DFT results

amorphous InGaZnO4, In atom (bonded to 6 O at 2.02 to 2.38 Å), defect-free, quenched sample 6 / HSE06 on r2SCAN geometries (remark: such values missed their lab check, which had only other elements; a learned potential made the glass) / nuclear quadrupole interaction constant C_Q(¹¹⁵In) -328 MHz